Computed values

## magnesia (MgO), vacancy-vacancy pair (Vac<sub>O</sub>–Vac<sub>Mg</sub>), charge -2, atom: Mg with 5 O at 2.13 Å, 2.1 Å from the defect
PBEsol ΔSCF on r2SCAN geometries results
remark: such values missed their lab check, which had only other elements; the frozen core may make Mg's shifts 10 to 20% too large
ΔE<sub>B</sub>(Mg 2p) relative to the perfect crystal: -1.17 eV

## hydrogenated amorphous silicon carbonitride (SiCN:H) with 39% H (modelled as Si36N22C28H54), reaction Si-N + HF → Si-F + H-N of one molecule with one Si-N bond, at one 1.77 Å bond picked for a low transition state, with the attacked Si bonded to 1 H and 3 N, and the leaving N to 1 H and 2 Si at angles of 114° and 126° to the bond
PBE0-D3(BJ) on r2SCAN+rVV10 geometries results
remark: the glass is a bond-switching model
calculated electronic gap of the cell at k = 0 before the gas molecule enters: 5.67 eV
calculated Γ-point band gap of the supercell in the pre-reaction complex: 5.69 eV
calculated Γ-point band gap of the product supercell: 5.69 eV

## HfZrO4 (Pc), Al on Hf's site next to interstitial H, polar orthorhombic phase, Hf and Zr in alternate (001) planes, charge -2, atom: Al with 6 O at 1.89 to 2.11 Å, part of the defect
PBEsol ΔSCF on r2SCAN geometries results
remark: such values missed their lab check, which had only other elements
Al 2p binding energy minus that of aluminum substituting for hafnium in charge state -1: -0.15 eV

## chlorine-containing [1-10] symmetric tilt boundary Σ11(113) in bcc molybdenum, 1.01 solute atoms/nm²
r²SCAN results
remark: this method missed its lab check
E<sub>seg</sub> at the most stable site (reference: most stable site in bulk Mo, negative = bound): -2.59 eV

## amorphous 3:1:2 indium-gallium-zinc oxide, H atom (neighbours Zn at 1.90 Å (which has 4 O), In at 2.08 Å (5 O), In at 2.44 Å (5 O); nearest O at 2.27 and 2.30 Å) with the most spin in its sphere at interstitial H (charge 0; as H on metal; nearest metals Zn at 1.9 Å, In at 2.1 Å, In at 2.4 Å, Zn at 2.8 Å and In at 3.3 Å)
HSE06 on r2SCAN geometries results
remark: a learned potential made the glass; the structure isn't a minimum in HSE06; this form is never the stable one in HSE06
one-third of the trace of the ¹H hyperfine tensor: 887 MHz
smallest-magnitude principal value of the ¹H hyperfine tensor: 883 MHz
intermediate-magnitude principal value of the ¹H hyperfine tensor: 888 MHz
principal ¹H hyperfine coupling constant of greatest magnitude: 891 MHz

## amorphous Al<sub>2</sub>O<sub>3</sub> with 7.2 OH/nm², reaction [C8H17S]* + MoCl5 → Cl* + [C8H17S]MoCl4 at a full inhibitor layer of 1-octanethiol (bound by OctSH + OH* → C8H17S* + H2O; 4.5 per nm²), A = 1.11 nm² per cell
optB88-vdW//r2SCAN+rVV10 results
remark: not checked against measurements; one patch of a glass that a learned potential made; the slab has a lower form
ΔE<sub>r</sub> for forming the adsorbed products from the non-interacting reactants: -1.15 eV

## Ru(tmm) adsorbed on Ru(0001), tmm: trimethylenemethane
rev-vdW-DF2 results
Bader charge on the adsorbate (net): -0.48 e
adsorption-induced work function shift Δφ for a surface area of 1.02 nm² per adsorbate: -0.94 eV
largest harmonic frequency of the adsorbed species: 2999 cm-1

## monoclinic gallia, nitrogen on the oxygen site, O site surrounded by 3 Ga atoms averaging 1.91 Å away, m<sub>tot</sub>(q = +4) = 1 μB, m<sub>tot</sub>(q = +3) = 0 μB
HSE results
remark: it has rearranged away from the named sites; the same atoms are lower as another defect; one charge is never the lowest (negative U); the spin is unsure; the host also self-traps holes; such barriers missed their lab check, and real ones can be far lower
classical thermal barrier for hole capture from the 1D configuration-coordinate model, starting charge state +3: 0.07 eV
hole capture barrier from Marcus theory (initial charge state +3): 0.06 eV

## tungsten monocarbide (WC) (No. 187), isolated 0.73 nm thick (11-20) slab, number of atomic layers N = 5
RPBE on rescaled r2SCAN geometries results
remark: functionals differ widely on its moments
highest atom-resolved magnetic moment: 0.00 μB

## amorphous 4:1:1 indium-gallium-zinc oxide, In atom (bonded to 5 O; to 4 O without the defect; 3.90 Å from the defect) at an O vacancy holding one H (charge +1; as H on metal; the missing O was bonded to 4 In; nearest metals In at 2.0 Å, In at 2.1 Å, In at 2.2 Å, In at 2.8 Å and In at 3.7 Å)
r²SCAN results
remark: such values missed their lab check, which had only other elements; a learned potential made the glass
nuclear quadrupole interaction constant C_Q(¹¹⁵In): -311 MHz
asymmetry parameter η of the electric field gradient tensor: 0.26

## Si<sub>44</sub>N<sub>62</sub>H<sub>26</sub> model of a-SiN:H with 20% hydrogen content, reaction Si-H + HF → Si-F + H2 of one molecule with one Si-H bond, at one bond of length 1.48 Å chosen for a low saddle-point energy, nearest-neighbour distances of the attacked Si 1.48 Å (H) and 1.69, 1.72, 1.78 Å (N), leaving H coordinated to 1 Si
r2SCAN+rVV10 results
remark: the glass is a bond-switching model
zero-point contribution to the precursor-state energy (referenced to the gas-phase molecule and pristine glass): 0.05 eV
zero-point energy correction to the energy of reaction (from the gas-phase molecule and the empty glass, with the by-product released as free gas): -0.14 eV

## reaction CpH* → (Cp)* + H* on N-terminated ε-TaN(10-11)
r2SCAN+rVV10//rev-vdW-DF2 results
remark: not checked against measurements
surface reaction energy ΔE, each adsorbate in its own cell: -0.66 eV

## HCHO on am-SiO<sub>2</sub> with a surface OH concentration of 4.1×10¹⁴ cm⁻², molecular adsorbate, areal density 0.69 nm⁻²
ωB97M-V//r2SCAN+rVV10 results
remark: the same calculation in r2SCAN+rVV10 missed its lab check; one small patch, and a learned potential made the glass; the surface is metastable, as it has a lower form; at best metastable, as a reacted form is lower in r2SCAN+rVV10
E<sub>slab</sub>+ads − E<sub>slab</sub> − E<sub>ads</sub>,free: -0.71 eV

## Rh<sub>2</sub>Si (101) (No. 62), outer planes as cut: Rh/Si/Si/Rh at depths of 0.0/0.2/1.3/1.5 Å, axes: 5.5 × 3.9 × 7.4 Å
r2SCAN+rVV10//rev-vdW-DF2 results
remark: not checked against measurements
surface energy γ (at mid-range chemical potentials): 2.77 J/m^2

## splitting of surface-bound SiBrCl<sub>3</sub> into surface-bound SiCl<sub>3</sub> and one bromine adatom on the silicon/titanium-terminated (131) face of C54 TiSi<sub>2</sub> (a-axis shortest, c-axis longest)
harmonic transition-state theory on RPBE//rev-vdW-DF2 results
remark: no saddle was found on the path
log10 of the reverse rate constant in s⁻¹ at 300 °C, per site at unit coverages: -6.7
log10 of the reactive sticking probability at 300 °C: -4.8

## substitutional Ga at the Co site 0.9 Å below the Co/Si-terminated CoSi(100) surface, Ga displaced from the lattice site after relaxation
rev-vdW-DF2 results
remark: this method missed its lab check on pure metals
energy of segregation from the corresponding site 4.3 Å deep to this site (negative if favorable): -1.85 eV